1. In_5 on clean β-Mo2N(001), most stable flat-lying geometry: PBEsol r_min(In-In) within the cluster 3.07 angstrom, shortest distance to a surface N atom 2.50 angstrom, Bader net charge on the supported cluster (positive = electron-deficient) 0.06 e, net Hirshfeld spin moment of the cluster 0.0 μ_B, cluster–substrate binding energy excluding the relaxation of the detached cluster (positive = bound) 10.22 eV
2. a 6-atom In cluster on β-Si3N4(10-10) with 4.5 NH2 and 4.5 NH per nm², lowest flat-lying form: r2SCAN+rVV10 (remark: the flat form may be barely stable, or a saddle; the flat form isn't level) r_min(In-In) within the cluster 2.86 angstrom, shortest distance to a surface H atom 2.55 angstrom, Bader net charge on the supported cluster (positive = electron-deficient) 0.14 e, net Hirshfeld spin moment of the cluster 0.0 μ_B, cluster–substrate binding energy excluding the relaxation of the detached cluster (positive = bound) 1.50 eV